First-principles data

| formula | space group | case | method | remark | result |
|---|---|---|---|---|---|
| rhodium aluminide | Pm-3m, No. 221 | Ru diffusion by exchange with a vacancy, Rh sublattice, paired with V_Rh, rich limits at the elemental references or the onset of spontaneous vacancy formation, other compounds not considered | r2SCAN meta-GGA | this method missed its lab check; diffusion in real samples may be far faster | activation energy of diffusion with equilibrium vacancies (Rh-rich) 6.03 eV; activation energy of diffusion with equilibrium vacancies (Al-rich) 4.25 eV |
| NiAl | Pm-3m | Nb migration by the vacancy mechanism, on Ni's site, paired with a vacancy of Ni, rich limits set by the pure elements or spontaneous vacancies, ignoring other compounds | r2SCAN meta-GGA | this method missed its lab check; an upper bound; diffusion in real samples may be far faster | activation energy of diffusion with equilibrium vacancies (Ni-rich) 3.72 eV; activation energy of diffusion with equilibrium vacancies (Al-rich) 2.66 eV |
| rhodium monosilicide | Pnma, No. 62 | Ag diffusion by exchange with a vacancy, substitutional on the Rh site, paired with a Rh vacancy, b < a < c setting, chemical potentials limited by the elemental phases or spontaneous vacancy formation, competing compounds neglected | RPBE on r2SCAN geometries | the same calculation in r2SCAN missed its lab check; an upper bound; diffusion in real samples may be far faster | activation energy of diffusion with equilibrium vacancies (Rh-rich) 5.21 eV; activation energy of diffusion with equilibrium vacancies (Si-rich) 3.63 eV |
| WSi2 | I4/mmm | K migration by the vacancy mechanism, on Si's site, paired with a vacancy of Si, rich limits set by the pure elements or spontaneous vacancies, ignoring other compounds | r2SCAN meta-GGA | this method missed its lab check; may not be converged with the cell's size; diffusion in real samples may be far faster | activation energy of diffusion with equilibrium vacancies (W-rich) 1.96 eV; activation energy of diffusion with equilibrium vacancies (Si-rich) 2.43 eV |
| divanadium nitride | P-31m, No. 162 | Ge diffusion by exchange with a vacancy, substitutional on the V site, paired with a V vacancy, chemical potentials limited by the elemental phases or spontaneous vacancy formation, competing compounds neglected | optB86b-vdW on r2SCAN geometries | the same calculation in r2SCAN missed its lab check; diffusion in real samples may be far faster | activation energy of diffusion with equilibrium vacancies (V-rich) 5.07 eV; activation energy of diffusion with equilibrium vacancies (N-rich) 3.43 eV |
| elemental tantalum | Im-3m, No. 229 | Rh diffusion by exchange with a vacancy, Ta-site substitutional–vacancy pair, vacancy also on the Ta site | optB86b-vdW on r2SCAN geometries | the same calculation in r2SCAN missed its lab check on differences between solutes | activation energy of diffusion with equilibrium vacancies 4.55 eV; activation energy of diffusion at a fixed vacancy concentration 1.37 eV |
| AlSc | Pm-3m, No. 221 | K diffusion by exchange with a vacancy, Al sublattice, paired with V_Al, rich limits at the elemental references or the onset of spontaneous vacancy formation, other compounds not considered | PBEsol on r2SCAN geometries | the same calculation in r2SCAN missed its lab check; the whole cell distorts, so it may depend on the cell's size; diffusion in real samples may be far faster | activation energy of diffusion with equilibrium vacancies (Sc-rich) 2.77 eV; activation energy of diffusion with equilibrium vacancies (Al-rich) 3.70 eV |
| RuSi | Pm-3m | Ir migration by the vacancy mechanism, on Si's site, paired with a vacancy of Si, rich limits set by the pure elements or spontaneous vacancies, ignoring other compounds | r2SCAN meta-GGA | this method missed its lab check; an upper bound; diffusion in real samples may be far faster | activation energy of diffusion with equilibrium vacancies (Ru-rich) 1.90 eV; activation energy of diffusion with equilibrium vacancies (Si-rich) 2.17 eV |
| Ni2Al3 | P-3m1 | Au migration by the vacancy mechanism, on Ni's site, paired with a vacancy of Ni, rich limits set by the pure elements or spontaneous vacancies, ignoring other compounds | optB86b-vdW on r2SCAN geometries | the same calculation in r2SCAN missed its lab check; the whole cell distorts, so it may depend on the cell's size; an upper bound; diffusion in real samples may be far faster | activation energy of diffusion with equilibrium vacancies (Ni-rich) 4.47 eV; activation energy of diffusion with equilibrium vacancies (Al-rich) 2.93 eV |
| Ru2Al3 | I4/mmm | Na migration by the vacancy mechanism, on Al's site, paired with a vacancy of Al, rich limits set by the pure elements or spontaneous vacancies, ignoring other compounds | optB86b-vdW on r2SCAN geometries | the same calculation in r2SCAN missed its lab check; an upper bound; diffusion in real samples may be far faster | activation energy of diffusion with equilibrium vacancies (Ru-rich) 2.79 eV; activation energy of diffusion with equilibrium vacancies (Al-rich) 3.91 eV |
| gold dialuminide | Fm-3m, No. 225 | Co diffusion by exchange with a vacancy, Al sublattice, paired with V_Al, rich limits at the elemental references or the onset of spontaneous vacancy formation, other compounds not considered | r2SCAN meta-GGA | this method missed its lab check; diffusion in real samples may be far faster | activation energy of diffusion with equilibrium vacancies (Au-rich) 1.98 eV; activation energy of diffusion with equilibrium vacancies (Al-rich) 2.70 eV |
| molybdenum monophosphide | P-6m2, No. 187 | Ni diffusion by exchange with a vacancy, P sublattice, paired with V_P, rich limits at the elemental references or the onset of spontaneous vacancy formation, other compounds not considered | PBEsol on r2SCAN geometries | the same calculation in r2SCAN missed its lab check; an upper bound; diffusion in real samples may be far faster | activation energy of diffusion with equilibrium vacancies (Mo-rich) 3.54 eV; activation energy of diffusion with equilibrium vacancies (P-rich) 5.06 eV |
| ditantalum carbide | P-3m1, No. 164 | Y diffusion by exchange with a vacancy, Ta sublattice, paired with V_Ta, rich limits at the elemental references or the onset of spontaneous vacancy formation, other compounds not considered | RPBE on r2SCAN geometries | the same calculation in r2SCAN missed its lab check; diffusion in real samples may be far faster | activation energy of diffusion with equilibrium vacancies (Ta-rich) 8.13 eV; activation energy of diffusion with equilibrium vacancies (C-rich) 7.14 eV |
| NiSi2 | Fm-3m | Be migration by the vacancy mechanism, on Si's site, paired with a vacancy of Si, rich limits set by the pure elements or spontaneous vacancies, ignoring other compounds | RPBE on r2SCAN geometries | the same calculation in r2SCAN missed its lab check; an upper bound; diffusion in real samples may be far faster | activation energy of diffusion with equilibrium vacancies (Ni-rich) 1.62 eV; activation energy of diffusion with equilibrium vacancies (Si-rich) 2.09 eV |
| moly disilicide | I4/mmm, No. 139 | K diffusion by exchange with a vacancy, Si sublattice, paired with V_Si, rich limits at the elemental references or the onset of spontaneous vacancy formation, other compounds not considered | RPBE on r2SCAN geometries | the same calculation in r2SCAN missed its lab check; may not be converged with the cell's size; diffusion in real samples may be far faster | activation energy of diffusion with equilibrium vacancies (Mo-rich) 1.73 eV; activation energy of diffusion with equilibrium vacancies (Si-rich) 2.42 eV |
| rhenium | P63/mmc, No. 194 | Sb diffusion by exchange with a vacancy, Re-site substitutional–vacancy pair, vacancy also on the Re site | r2SCAN meta-GGA | this method missed its lab check on differences between solutes | activation energy of diffusion with equilibrium vacancies 4.69 eV; activation energy of diffusion at a fixed vacancy concentration 1.44 eV |